DFT results

ordered PbS0.5Se0.5(100) slab (P4/nmm), 4.2 Å thick film | DFT (PBEsol) | EA: 3.24 eV
SnSi5 (tin silicide) (P3m1), (11-20) slab, hydrogen-terminated film, 8.0 Å thick | PW91 | EA: 3.56 eV
GeSb2Te4 (R3m), sheet, 1 layer | DFT-LDA (remark: doubtful) | EA: 5.05 eV
CdO (F-43m), (110) surface, 9.0 Å film | PBE+D3 | EA: 5.13 eV
Ga2Al3Sb5 (C2), (100) surface, 19.4 Å film | RPBE | EA: 3.92 eV
TlGaTe2 (thallium gallium telluride) (I4/mcm), (101) slab, 10.5 Å thick film | DFT-LDA | EA: 4.44 eV
ordered LiTa0.5Nb0.5O3(11-20) slab (R-3), 7.7 Å thick film | DFT (PBEsol) | EA: 4.20 eV
Al4N3F3 (C2), (100) surface, 12.3 Å film | DFT (PBE) | EA: 3.20 eV